Computed values

| Compound | Space group | System | Method | Remark | Result |
|---|---|---|---|---|---|
| CeNi2As2 | P4/nmm | (100) surface, 6.3 Å film | HSE06 | - | workfunction 4.10 eV |
| YPt4Ga2Al | R-3m | substitutional Zn on the Pt site (ZnPt) (4-fold site), 1 in every 16 substituted | GGA-PBEsol | - | N(E) within ~0.4 eV of EF 0.321 states/eV per atom |
| ordered Hg0.2Zn0.8Te | Imm2 | - | Stillinger-Weber (force field) | - | isotropic shear modulus μ (Hill approximation) 18.95 GPa; Young's modulus (Voigt–Reuss–Hill average) 50.53 GPa; Poisson's ratio νH in the Hill approximation 0.333; longitudinal wave velocity of the polycrystalline aggregate 3.489 km/s; vt (polycrystal) 1.746 km/s; Debye temperature derived from elastic moduli 189.0 K |
| NiPdCu4Zn6 | I4/mmm | - | optB88-vdW | doubtful: it includes the strain energy of another functional's geometry | mixing energy relative to NiCu2Zn3 and PdCu2Zn3 in the P4/mmm structure 11.38 meV/atom |
| Sc2BiSbO8 | Cmmm | - | GGA-PBEsol | - | B0 171 GPa |
| ordered LaAs0.5Sb0.5 | R-3m | substitutional P on the As site (PAs), 1 in every 7 substituted | GGA-PBEsol | - | substitutional energy 0.02 eV |
| La4YGa5(101) slab | P4/mmm | 14.4-Å-thick slab | r²SCAN | - | workfunction 3.28 eV |
| TaReS4 | P-1 | substitutional Br on the S site (BrS) (site 3 of 4), 1 in every 24 substituted | optB88-vdW | doubtful: it includes the strain energy of another functional's geometry | substitutional energy 0.14 eV |
| K2TaNbO6 | Imm2 | - | r²SCAN | - | me* 0.48 m0 |
| MgHfZrPd | P4mm | - | HSE06 | - | computed Eg 0.00 eV |
| Pd12Au3Sb | P4/mmm | In substituting for Au (site 1 of 2), 1 in 6 | r²SCAN | - | N(E) within ~0.4 eV of EF 0.876 states/eV per atom |
| Sc4AgCu2Zn | R-3m | substitutional Pt on the Cu site (PtCu), 1 in every 8 substituted | GGA-PBEsol | - | substitutional energy -2.15 eV |